First-principles data

r²SCAN gives an In atom (bonded to 6 O; 2.71 Å from the defect) at interstitial H (charge -1; as a hydroxyl; nearest metals In at 2.6 Å, In at 2.7 Å, In at 2.7 Å, In at 2.7 Å and In at 2.9 Å) in amorphous In2O3 (remark: such values missed their lab check, which had only other elements; a learned potential made the glass; it may ionize in a larger cell; metals trap two of the electrons, and in HSE06 such forms are almost never as stable as charge +1) a quadrupole coupling C_Q of ¹¹⁵In of 85 MHz and a field-gradient asymmetry η of 0.51.

GGA-PBEsol predicts that the solute Ru on the (111) surface of Ir (Fm-3m) (unreconstructed, with the B step (close-packed, with a triangular microfacet), on the vicinal (332) surface with terraces 12.5 Å wide, one Ru per 8.1 Å of step, with Ru in place of a step-edge Ir atom) has a magnetic moment of Ru of 0.0 μB.

r2SCAN+rVV10 predicts that 6L WSe2 (AbA/BcB/CaC/AbA/CaC/BcB) (sites lettered from the bottom, anions in capitals) (remark: not checked against measurements) has a valence band maximum relative to the vacuum above (at Γ) of -4.993 eV, a share of the valence band maximum on layer 1 from the bottom of 1 %, a share of the valence band maximum on layer 2 from the bottom of 7 %, a share of the valence band maximum on layer 3 from the bottom of 26 %, a share of the valence band maximum on layer 4 from the bottom of 41 % and a share of the valence band maximum on layer 5 from the bottom of 22 %.

r2SCAN on HSE06 geometries gives a vanadium dopant on a silicon site paired with a carbon interstitial in 4H-CSi (4H polytype, charge +2, spin 1/2, on the quasi-cubic site of Si, about Cs symmetry) a net spin on all the C atoms of 0.51 electrons, a net spin on all the Si atoms of 0.16 electrons and a net spin on all the V atoms of 0.33 electrons.